With harmonic transition-state theory on r2SCAN+rVV10//rev-vdW-DF2, we obtain for the reaction HCOOH* → HCO* + OH* on Mo(110) precovered with 10.7 CO per nm² (1.12 nm² cell) (remark: the same calculation in rev-vdW-DF2 missed its lab check on clean surfaces' barriers; the barrier may be too high, as the path starts above the reactants' lowest state; any barrier to entering the layer is left out) a log10(s_r) at 300 °C, with s_r the reactive sticking coefficient without blocking by the layer of -2.9.